Computed values

Q: What does r2SCAN+U give for a neutral O vacancy in Li4 Mn3 O16 Ti5 (Cm) (oxygen chemical potential at its upper limit)?
A: The formation energy E_f is 3.21 eV.

Task: estimate the r²SCAN result for a neutral Zn vacancy in Au5 Nd4 Zn3 (Pm) (zinc chemical potential at its upper limit).
Answer: formation energy E_f 1.10 eV

Task: estimate the r²SCAN result for a neutral Sc vacancy in In2 Pt2 Sc1 (Pmmn) (scandium chemical potential at its upper limit).
Answer: formation energy E_f 3.56 eV

Q: What does r2SCAN+rVV10 give for a neutral Zn vacancy in Ag1 In1 Te4 Zn2 (I-42m) (zinc chemical potential at its upper limit)?
A: The formation energy E_f is 2.07 eV.

Q: What does r²SCAN give for a neutral S vacancy in Na2AsS3 (C2/m) (S-rich)?
A: The formation energy E_f is 0.70 eV.

Q: What does r2SCAN+rVV10 give for a neutral Ge vacancy in Ge1 Te6 Ti1 (C2/m) (germanium chemical potential at its upper limit)?
A: The formation energy E_f is 1.43 eV.

Task: estimate the r2SCAN+rVV10 result for a neutral Hg vacancy in Cd4 Hg1 Te5 (R3m) (mercury chemical potential at its upper limit).
Answer: formation energy E_f 1.53 eV

Q: What does r2SCAN+rVV10 give for a neutral Ag vacancy in Ag1 C6 F5 (Cmcm) (silver chemical potential at its upper limit)?
A: The formation energy E_f is 1.69 eV.